At the ωB97X-D3(BJ) level, the gas-phase protolysis SiBr3F + HF → SiBr2F2 + HBr shows a Si–Br bond distance (reacting bond, first reactant) of 2.17 angstrom, a Si–Br Mayer bond order in the first reactant (reacting bond) of 1.26, a Si partial charge in the first reactant (Hirshfeld scheme) of 0.35 e, a reacting H-F bond distance in reactant 2 of 0.93 angstrom and a H-F Mayer BO (reacting bond, reactant 2) of 0.97.